Calculated properties

Q: What does GGA-PBEsol give for LiYAuAl [F-43m]?
A: The formation energy is -0.6 eV per atom.

Task: estimate the SCAN result for cubic intermetallic HfAuMg2 [F-43m, no. 216].
Answer: formation energy -0.4 eV per atom

Q: What does SevenNet-l3i5 (machine-learned potential) give for rhombohedral CdGaSbSe [R3m, no. 160]?
A: The formation energy is -0.4 eV per atom.

Q: What does PET-MAD-S 1.6 (machine-learned potential) give for orthorhombic ordered MgS0.6Te0.4 [Imm2, no. 44]?
A: The formation energy is -1.4 eV per atom.

Q: What does MACE-MPA-0 (machine-learned potential) give for rhombohedral intermetallic Pt2Ni3 [R-3m, no. 166]?
A: The formation energy is 0.0 eV per atom.

Q: What does HSE give for cubic intermetallic HfAu2Al [Fm-3m, no. 225] (remark: doubtful: it includes the strain energy of another functional's geometry)?
A: The formation energy is -0.5 eV per atom.

Q: What does MS2 give for rhombohedral intermetallic YCuZnAl [R3m, no. 160]?
A: The formation energy is -0.3 eV per atom.

Q: What does DFT-LDA give for MoSiC2 [Pmn21] (remark: doubtful: it includes the strain energy of another functional's geometry)?
A: The formation energy is 0.3 eV per atom.

Task: estimate the SevenNet-l3i5 (machine-learned potential) result for tetragonal intermetallic Au2AgAl [P4/mmm, no. 123] (remark: doubtful: it relaxed to a cell whose proportions differ from the given one's by over 8%).
Answer: formation energy -0.3 eV per atom

Q: What does r²SCAN give for cubic barium scandium ruthenium oxide (Ba2ScRuO6) [Fm-3m, no. 225] (remark: not the ground state)?
A: The formation energy is -2.8 eV per atom.

Task: estimate the r2SCAN+D3(BJ)-ATM result for tetragonal cadmium indium sulfide (Cd5In2S8) [I-4m2, no. 119] (remark: doubtful: it includes the strain energy of another functional's geometry).
Answer: formation energy -0.8 eV per atom

Task: estimate the r2SCAN+rVV10 result for monoclinic ordered Sn2Se1.5S1.5 [P2/m, no. 10].
Answer: formation energy -0.5 eV per atom

Task: estimate the optB88-vdW result for orthorhombic intermetallic MgSc2In [Cmcm, no. 63].
Answer: formation energy -0.3 eV per atom

Task: estimate the r²SCAN result for tetragonal cesium calcium thallium fluoride (CsCaTlF4) [I4mm, no. 107].
Answer: formation energy -3.2 eV per atom

Task: estimate the DFT-LDA result for MgBe2HgTe4 [P-42m] (remark: doubtful: it includes the strain energy of another functional's geometry).
Answer: formation energy -0.4 eV per atom

Q: What does PET-OMAD-S (machine-learned potential) give for rhombohedral C2Mo3P [R32, no. 155]?
A: The formation energy is -0.2 eV per atom.

Task: estimate the r²SCAN result for trigonal molybdenum aluminum germanide (MoAlGe) [P3212, no. 153].
Answer: formation energy -0.3 eV per atom

Q: What does GGA-PBEsol give for GaAlPSb [Pmm2]?
A: The formation energy is -0.2 eV per atom.

Task: estimate the GGA-PBEsol result for tetragonal B2CSe [I-42d, no. 122].
Answer: formation energy 0.0 eV per atom

Q: What does SOGGA11 give for hexagonal vanadium molybdenum nitride (VMo3N4) [P-6m2, no. 187] (remark: doubtful: it includes the strain energy of another functional's geometry)?
A: The formation energy is -0.7 eV per atom.

Task: estimate the r²SCAN result for beta-MoGe2 [I4/mmm].
Answer: formation energy -0.1 eV per atom

Task: estimate the r2SCAN+rVV10 result for monoclinic GaMgScSe2Te2 [C2, no. 5].
Answer: formation energy -1.0 eV per atom

Task: estimate the GGA-PBEsol result for FeNi4Ge3 [P4/mmm].
Answer: formation energy -0.1 eV per atom

Task: estimate the DFT-LDA result for orthorhombic calcium telluride (CaTe3) [Aea2, no. 41].
Answer: formation energy -0.7 eV per atom